Calculated properties

HSE06 gives Ti4NbMo3C4 (R3m) a density of states within about 0.4 eV of the Fermi energy of 0.587 states/eV per atom.
WC predicts that tetragonal CaGeN₄SiZn (I4̄) has a mean atomic volume of 11.9 A^3/atom.
vdW-DF2 predicts that Al12CoNi2 (C2/m) has a density of states within about 0.4 eV of the Fermi energy of 0.370 states/eV per atom.
r2SCAN gives the (001) surface plane of monoclinic Fe₄Pd₂Pt₃ (C2/m) (15.3 Å thick layer) a calculated energy gap of 0.00 eV.
r²SCAN+D3(BJ) gives a 2D form of trigonal Br₆Li₂Ru (P3̄1m) (2 layers thick) a net magnetic moment μ of 0.22 μB/atom.
PBEsol gives rhombohedral Ba₂LaO₆Ta (R3̄) an a of 6.122 Å and a lattice parameter c of 14.65 Å.
rVV10 predicts that rhombohedral FeHfNi₄ (R3m) (remark: doubtful: it includes the strain energy of another functional's geometry) has an E_form of -0.27 eV/atom.
LDA gives the (112̄0) surface plane of trigonal C₂Ga₂Mo₃V (P3m1) (7.5 Å thick layer) a density of states within about 0.2 eV of the Fermi energy of 0.747 states/eV per atom.
r2SCAN predicts that monoclinic Ge₂PtTa₂ (C2/m) has a theoretical density of 14.10 g/cm3, an avg. NN distance r_NN of 2.533 Å, an a of 10.80 Å, a b-axis lattice constant of 3.578 Å, a lattice parameter c of 9.840 Å and a lattice angle β of the conventional cell of 119.6 °.
HLE17 predicts that a neutral tellurium monovacancy in monoclinic N₂Rb₂Te (C2/c) (supercell of 30 atoms) has a net μ_spin per cell of 2 μ_B and a highest spin magnetic moment among all atomic sites of 0.178 μ_B.
PBEsol gives a tin dopant on an arsenic site in monoclinic AsS₂Sc₄Si (P2/m) (1-in-4 replacement) (remark: doubtful: the average over energy may be far from the value at the Fermi level itself, and can even change the other way) a density of states within about 0.4 eV of the Fermi energy of 0.313 states/eV per atom.
optB88-vdW gives a 2D form of rhombohedral Se₂Ti (R3̄m) (3 layers thick) (remark: doubtful) a WF of 5.64 eV.
rVV10 predicts that the (100) surface plane of monoclinic Ba₂Cu₂O₃ (C2/m) (6.5 Å thick layer) (remark: doubtful: it includes the strain energy of another functional's geometry) has an E_surf of 0.66 J m⁻².
PBEsol gives Sc8MnFeCu6 (Fmmm) a net magnetic moment μ of 0.03 μB/atom.
PBEsol gives the (112̄0) surface plane of rhombohedral AuNSr₂ (R3̄m) (7.6 Å thick layer) a VBM depth below vacuum of 2.70 eV.
HSE06 predicts that the (100) surface plane of tetragonal CaGaRh₂Si (I4mm) (8.2 Å thick layer) has a calculated energy gap of 0.00 eV.